Computed values

| formula | symmetry | case | method | remark | result |
|---|---|---|---|---|---|
| Sc2Ba2O5 | Ima2 | (110) surface | r²SCAN | may be polar | surface formation energy 1.57 J m-2 |
| GaCo3Sc2 | R-3m | (20-25) surface | r²SCAN | - | WF 3.58 eV |
| GaB26As27 | I-4m2 | - | r²SCAN | - | shear modulus μ 130 GPa; modulus of elasticity in tension 296 GPa |
| VTiSbO6 | P-421m | - | r2SCAN+U | - | E_f -2.49 eV/atom |
| AlZn7Cu16PrGe7S32 | Cm | - | B3LYP | - | ρ 4.07 g/cm³; energy relative to competing phases 32 meV per atom |
| Ta29AsN50 | Amm2 | neutral V_N defect, N-rich regime | r²SCAN | - | ΔEf 1.30 eV |
| Zn26SnTe27 | F-43m | (331) surface | r2SCAN+rVV10 | may be polar | surface formation energy 0.48 J m-2 |
| AlBeLa3O7 | P63 | - | r²SCAN | - | E_f -3.48 eV/atom |
| MoPt2-type Pt2V | Immm | - | r²SCAN | - | largest local moment 1.10 μB; net magnetization 0.00 T; magnitude of the spin polarisation of the Fermi-level density of states 0.00 %; energy by which FM order is favored over the best competing order -49 meV per magnetic atom |
| Zr3CuBe5 | P-62m | (11-21) surface | r²SCAN | - | surface formation energy 1.89 J m-2 |
| chalcopyrite zinc silicon phosphide | I-42d | - | r2SCAN+rVV10 | - | net magnetic moment μ 0.00 Bohr magnetons per atom |
| Ba4As2Te | Cc | - | r2SCAN+rVV10 | - | average volume per atom 36.8 Å³/atom |
| Ti13Sc11N22 | C2/m | - | r²SCAN | - | average volume per atom 10.7 Å³/atom |
| Pd2Ni5 | Ibam | - | r²SCAN | - | ρ 9.87 g/cm³; energy relative to competing phases 113 meV per atom; cohesive energy 4.39 eV/atom; DOS(EF) 1.08 per eV per atom |
| WCu3O6 | Pa-3 | neutral V_O defect | r²SCAN | - | M_tot(with vacancy) − M_tot(pristine) 2 μB |
| HfZrCo2Si8Sb4 | I422 | - | r²SCAN | - | ρ 5.98 g/cm³; energy relative to competing phases 525 meV per atom; cohesive energy 4.17 eV/atom; DOS(EF) 0.37 per eV per atom |
| Ag2SiO3 | P212121 | - | r²SCAN | - | E_f -1.58 eV/atom |
| GaZnOF3 | Pmn21 | - | G0W0@r2SCAN | - | one-shot GW band gap 5.83 eV |
| BiKSe2 | C2/c | - | r2SCAN+rVV10 | - | ρ 5.63 g/cm³; energy relative to competing phases 37 meV per atom; cohesive energy 3.11 eV/atom |
| Cs4B5C25 | Amm2 | (100) surface | r²SCAN | - | surface formation energy 0.31 J m-2 |
| NaCaAlH2F4 | P321 | - | derived from HSE06, and from the study of self-trapping (r2SCAN+rVV10, with the carrier's self-interaction removed), with any spin-orbit correction | - | calculated bandgap with any SOC correction, minus the depth of the hole polaron level 2.04 eV |
| Be2ZnBaO4 | P-62c | - | r²SCAN | - | net magnetic moment μ 0.00 Bohr magnetons per atom |
| Ta2Al2KRbO6F6 | Cm | - | r²SCAN | - | ρ 4.83 g/cm³; energy relative to competing phases 22 meV per atom; cohesive energy 5.95 eV/atom |
| In7SiCAs7S32 | P1 | - | r2SCAN+rVV10 | - | net magnetic moment μ 0.00 Bohr magnetons per atom |
| LiInO2 (lithium indium oxide) | C2/m | - | r²SCAN | - | net magnetic moment μ 0.00 Bohr magnetons per atom |
| Ta7Cs4Se14 | P-6 | - | r²SCAN | - | E_surf for the lowest-energy termination of the most easily formed face 0.19 J m-2 |
| Ba5Hg3O | P4/nmm | - | HSE | - | calculated energy gap 0.00 eV |
| Ta2Co2AlSb | I-42d | - | r2SCAN+rVV10 | - | B0 188 GPa |
| Sc2LaO4 | R-3m | - | r²SCAN | - | average volume per atom 14.8 Å³/atom |
| FeTaO4 (iron(III) tantalate) | P2/c | - | HSE | - | calculated min. direct gap 4.09 eV; ρ 6.75 g/cm³; energy relative to competing phases 14 meV per atom |
| GaMg2Lu3Ge2O12 | I41/a | - | r²SCAN | - | shear modulus μ 84 GPa; modulus of elasticity in tension 215 GPa |
| Mg2AsBr | I-42d | - | r²SCAN | - | net magnetic moment μ 0.00 Bohr magnetons per atom |